Formula & Space group & Functional & Bulk modulus K [GPa] \\
\hline
WCrLaO₆ & No. 163 & r2SCAN+U & 148 \\
Cu₃Si & No. 221 & r2SCAN & 164 \\
Sn₄CuFe & No. 140 & r2SCAN & 71 \\
C₁₄H₁₄CdN₂O₅S₂ & No. 15 & r2SCAN+rVV10 & 19 \\